DFT results

AM05 predicts that Mn2SiGe (space group P21) has a density of electronic states g(E) within roughly 0.2 eV on either side of the Fermi level of 0.852 states/eV per atom, a spin polarization around the Fermi energy of 8.14 % and a max. atomic spin moment m_s of 1.853 μB. DFT (PBEsol) predicts that LuFeGa5 (space group P4/mmm) has a density ρ of 8.482 g/cc, an average nearest-neighbor distance of 2.565 angstrom, a length of lattice vector a of 4.123 angstrom, a c of 6.673 angstrom and an average Lu-site bond length (14 nearest neighbors) of 2.975 angstrom. EAM (force field) gives NiAgCo3 (space group Cm) (remark: without LO-TO splitting) a highest Γ-point phonon frequency of 265 cm^-1. r2SCAN meta-GGA predicts that Hf5Bi4 (space group I4/m) has a length of lattice vector a of 11.06 angstrom, a c of 3.851 angstrom, a density ρ of 12.18 g/cc and an average nearest-neighbor distance of 3.005 angstrom. MACE-MPA-0 (machine-learned potential) gives Rb2KAs (space group P63/mmc, No. 194) a lowest zone-centre optic mode frequency (negative when imaginary) of 41.20 cm^-1. r2SCAN meta-GGA predicts that ZrNbSi2Bi2 (space group P4mm) (+1.2% uniaxial strain along [001]) has an average transverse strain of -0.346 %. DD-r2SCANH predicts that α-KrF2 (space group I4/mmm) (at 2 GPa) has a calculated E_g of 7.72 eV. DFT (PBEsol) predicts that Co3Al2Se6 (space group R3) (spins 120° order) has a density of electronic states g(E) within roughly 0.4 eV on either side of the Fermi level of 0.694 states/eV per atom, a max. atomic spin moment m_s of 1.492 μB and an E − E(parallel-spin start) of -44.64 meV per Co atom.